Simulation summary

LiLaSiS4 in Ama2; r²SCAN+rVV10; density: 3.30 g/cm³; energy above competing phases: -20 meV/atom; cohesive energy: 4.93 eV/atom
trigonal BaNiTeO6 in #149; r²SCAN+rVV10; density: 5.47 g/cm³; energy above competing phases: -40 meV/atom; cohesive energy: 4.66 eV/atom
hexagonal CsAlF4 (cesium aluminum fluoride) in #189; r2SCAN; density: 4.07 g/cm³; energy above competing phases: -15 meV/atom; cohesive energy: 4.95 eV/atom
orthorhombic Ce-Ni-Sn compound CeNiSn in #62; PBEsol; density: 8.64 g/cm³; states at Fermi level: 0.94 per eV per atom
tetragonal LaCuBiSb (lanthanum copper bismuth antimonide) in #129; r2SCAN; density: 8.52 g/cm³; energy above competing phases: -4 meV/atom; cohesive energy: 3.93 eV/atom; states at Fermi level: 0.32 per eV per atom
MgIr5In2B2 in P4/mbm; r2SCAN; density: 14.89 g/cm³; cohesive energy: 5.70 eV/atom; states at Fermi level: 0.126 per eV per atom
hexagonal Lu-Ir-In compound LuIrIn in #189; r2SCAN; density: 13.10 g/cm³; energy above competing phases: 9 meV/atom; cohesive energy: 5.40 eV/atom; states at Fermi level: 0.56 per eV per atom
cubic NiSi2 (nickel silicide) in #225; r2SCAN; density: 4.89 g/cm³; energy above competing phases: -30 meV/atom; cohesive energy: 5.01 eV/atom; states at Fermi level: 0.27 per eV per atom; vs expt.: density 4.83 g/cm³